Calculated properties

MgZn2SeTe2 (space group Cm)
functional: PBEsol
volume: 27.5 A^3/atom